Computed values

compound	system	method	remark	result
Ru(tmm)(CO)3 adsorbed on Al-terminated RuAl(100) precovered with 22.3 Ru per nm²	1.61 nm² cell, tmm: trimethylenemethane	rev-vdW-DF2	an adsorbed state may be short-lived; it may split as it lands; the search may have missed a lower arrangement of the layer	shortest bond from adsorbate Ru to surface Ru 2.66 Å; shortest bond from adsorbate C to surface Ru 2.04 Å; shortest bond from adsorbate H to surface Ru 1.90 Å; shortest bond from adsorbate O to surface Ru 2.25 Å; longest C-H bond length within the adsorbate 1.17 Å; longest C-C bond length within the adsorbate 1.47 Å
Ru(CO)4 adsorbed on Ru/Si-terminated CsCl-type RuSi(110) precovered with 16.5 Ru per nm²	cell cross-section 0.97 nm^2	rev-vdW-DF2	the program warned about an electronic state; an adsorbed state may be short-lived; it may split as it lands	shortest bond from adsorbate Ru to surface Ru 2.77 Å; shortest bond from adsorbate C to surface Ru 1.92 Å; shortest bond from adsorbate O to surface Ru 2.02 Å; longest Ru-C bond length within the adsorbate 2.48 Å; longest C-O bond length within the adsorbate 1.28 Å; Ru-O bond length within the adsorbate 2.29 Å